Within DFT (r2SCAN), the Hf-Ti-Rh compound Hf3Ti2Rh3 [P6_3/mcm] is found to have a Bader partial charge averaged over Hf sites of 1.31 e, a Bader partial charge averaged over Ti sites of 1.20 e and a Bader partial charge averaged over Rh sites of -2.11 e. Within r²SCAN+U, V3O5F3 [Cc] is found to have a Bader partial charge averaged over V sites of 2.30 e, a Bader partial charge averaged over O sites of -0.96 e and a Bader partial charge averaged over F sites of -0.69 e. In3O4F [Cc] was studied in DFT (r2SCAN), where its Bader partial charge averaged over In sites equals 1.99 e, its Bader partial charge averaged over O sites equals -1.29 e and its Bader partial charge averaged over F sites equals -0.79 e. the Mg-Ni-In compound Mg2Ni3In [P6_3/mmc] was studied in DFT (r2SCAN), where its Bader partial charge averaged over Mg sites equals 1.57 e, its Bader partial charge averaged over Ni sites equals -0.94 e and its Bader partial charge averaged over In sites equals -0.31 e. Within DFT (r2SCAN), the Fe-Sn compound Fe5Sn [C2/m] is found to have a Bader partial charge averaged over Fe sites of 0.01 e and a Bader partial charge averaged over Sn sites of -0.06 e. NbVPd14 [P4/mmm] was studied in DFT (r2SCAN), where its Bader partial charge averaged over Nb sites equals 1.58 e, its Bader partial charge averaged over V sites equals 1.33 e and its Bader partial charge averaged over Pd sites equals -0.21 e. Within DFT (r2SCAN), TcRh6Sn [P4/mmm] is found to have a Bader partial charge averaged over Tc sites of 0.61 e, a Bader partial charge averaged over Rh sites of -0.24 e and a Bader partial charge averaged over Sn sites of 0.86 e. FeRu2Al3 [P4/mmm] was studied in DFT (r2SCAN), where its Bader partial charge averaged over Fe sites equals -0.85 e, its Bader partial charge averaged over Ru sites equals -2.40 e and its Bader partial charge averaged over Al sites equals 1.89 e. Y2Sc3In4 [Pnma] was studied in DFT (r2SCAN), where its Bader partial charge averaged over Y sites equals 1.58 e, its Bader partial charge averaged over Sc sites equals 1.44 e and its Bader partial charge averaged over In sites equals -1.87 e. TiNbB4 (titanium niobium boride) [Immm] was studied in DFT (r2SCAN), where its Bader partial charge averaged over Ti sites equals 1.52 e, its Bader partial charge averaged over Nb sites equals 1.43 e and its Bader partial charge averaged over B sites equals -0.74 e. Within DFT (r2SCAN), La2PdAu3Si4 (lanthanum palladium gold silicide) [P-4m2] is found to have a Bader partial charge averaged over La sites of 1.62 e, a Bader partial charge averaged over Pd sites of -0.73 e, a Bader partial charge averaged over Au sites of -1.30 e and a Bader partial charge averaged over Si sites of 0.35 e. Within r²SCAN+U, Sr3Ta2MoO9 (strontium tantalum molybdenum oxide) [P-3m1] is found to have a Bader partial charge averaged over Sr sites of 1.64 e, a Bader partial charge averaged over Ta sites of 2.81 e, a Bader partial charge averaged over Mo sites of 1.93 e and a Bader partial charge averaged over O sites of -1.39 e. HfCuAu2 [Pmmn] was studied in DFT (r2SCAN), where its Bader partial charge averaged over Hf sites equals 1.89 e, its Bader partial charge averaged over Cu sites equals 0.00 e and its Bader partial charge averaged over Au sites equals -0.94 e. Within DFT (r2SCAN), Mg3Rh2Si3 (magnesium rhodium silicide) [Pnma] is found to have a Bader partial charge averaged over Mg sites of 1.60 e, a Bader partial charge averaged over Rh sites of -2.12 e and a Bader partial charge averaged over Si sites of -0.19 e. Within DFT (r2SCAN), the Ir-Cu-Au compound IrCuAu [P4/nmm] is found to have a Bader partial charge averaged over Ir sites of -0.15 e, a Bader partial charge averaged over Cu sites of 0.32 e and a Bader partial charge averaged over Au sites of -0.17 e. La3BiCu2O8 (lanthanum bismuth copper oxide) [P4mm] was studied in r²SCAN+U, where its Bader partial charge averaged over La sites equals 2.11 e, its Bader partial charge averaged over Bi sites equals 1.94 e, its Bader partial charge averaged over Cu sites equals 1.04 e and its Bader partial charge averaged over O sites equals -1.30 e. Within DFT (r2SCAN), SrRh3Si2 (strontium rhodium silicide) [P6/mmm] is found to have a Bader partial charge averaged over Sr sites of 1.40 e, a Bader partial charge averaged over Rh sites of -0.86 e and a Bader partial charge averaged over Si sites of 0.60 e. Within DFT (r2SCAN), PbTaS2 (lead tantalum sulfide) [P6_3/mmc] is found to have a Bader partial charge averaged over Pb sites of 0.38 e, a Bader partial charge averaged over Ta sites of 1.72 e and a Bader partial charge averaged over S sites of -1.05 e. Ag2NbF8 (silver niobium fluoride) [C2/m] was studied in r²SCAN+rVV10, where its Bader partial charge averaged over Ag sites equals 1.09 e, its Bader partial charge averaged over Nb sites equals 3.16 e and its Bader partial charge averaged over F sites equals -0.67 e. NaSH [P2_1/m] was studied in DFT (r2SCAN), where its Bader partial charge averaged over Na sites equals 0.87 e, its Bader partial charge averaged over H sites equals -0.09 e and its Bader partial charge averaged over S sites equals -0.77 e. Within DFT (r2SCAN), LaIrP [P213] is found to have a Bader partial charge averaged over La sites of 1.58 e, a Bader partial charge averaged over Ir sites of -0.99 e and a Bader partial charge averaged over P sites of -0.59 e. RbKCrO4 (rubidium potassium chromium oxide) [P2_1/m] was studied in DFT (r2SCAN), where its Bader partial charge averaged over Rb sites equals 0.90 e, its Bader partial charge averaged over K sites equals 0.86 e, its Bader partial charge averaged over Cr sites equals 2.15 e and its Bader partial charge averaged over O sites equals -0.98 e. Ni2InSeS2 [Cc] was studied in DFT (r2SCAN), where its Bader partial charge averaged over Ni sites equals 0.59 e, its Bader partial charge averaged over In sites equals 1.22 e, its Bader partial charge averaged over Se sites equals -0.65 e and its Bader partial charge averaged over S sites equals -0.88 e. the Mg-Rh-Ir compound Mg4Rh5Ir [P4/mmm] was studied in DFT (r2SCAN), where its Bader partial charge averaged over Mg sites equals 1.58 e, its Bader partial charge averaged over Rh sites equals -1.24 e and its Bader partial charge averaged over Ir sites equals -0.15 e. Within r²SCAN+rVV10, NaTlTiCl6 (sodium thallium titanium chloride) [P312] is found to have a Bader partial charge averaged over Na sites of 0.88 e, a Bader partial charge averaged over Tl sites of 0.81 e, a Bader partial charge averaged over Ti sites of 2.12 e and a Bader partial charge averaged over Cl sites of -0.63 e. Sr3InBi3 [Pnma] was studied in r²SCAN+rVV10, where its Bader partial charge averaged over Sr sites equals 1.39 e, its Bader partial charge averaged over In sites equals 0.17 e and its Bader partial charge averaged over Bi sites equals -1.44 e. Within DFT (r2SCAN), LaMg5Ge2 (lanthanum magnesium germanide) [Immm] is found to have a Bader partial charge averaged over La sites of 1.33 e and a Bader partial charge averaged over Ge sites of -3.14 e. Within DFT (r2SCAN), EuAg2SiS4 [I222] is found to have a Bader partial charge averaged over Ag sites of 0.40 e, a Bader partial charge averaged over Eu sites of 1.55 e, a Bader partial charge averaged over Si sites of 2.69 e and a Bader partial charge averaged over S sites of -1.26 e. the La-Ru-Ga compound LaRuGa [C2/m] was studied in DFT (r2SCAN), where its Bader partial charge averaged over La sites equals 1.22 e, its Bader partial charge averaged over Ru sites equals -1.00 e and its Bader partial charge averaged over Ga sites equals -0.22 e. La3In4 [Immm] was studied in DFT (r2SCAN), where its Bader partial charge averaged over La sites equals 1.36 e and its Bader partial charge averaged over In sites equals -1.02 e. LaIrZnGe2 (lanthanum iridium zinc germanide) [I-4m2] was studied in DFT (r2SCAN), where its Bader partial charge averaged over La sites equals 1.52 e, its Bader partial charge averaged over Ir sites equals -1.10 e, its Bader partial charge averaged over Zn sites equals 0.33 e and its Bader partial charge averaged over Ge sites equals -0.37 e. NaY(CO3)2 [C2/c] was studied in DFT (r2SCAN), where its Bader partial charge averaged over Na sites equals 0.91 e, its Bader partial charge averaged over Y sites equals 2.34 e, its Bader partial charge averaged over C sites equals 2.38 e and its Bader partial charge averaged over O sites equals -1.34 e.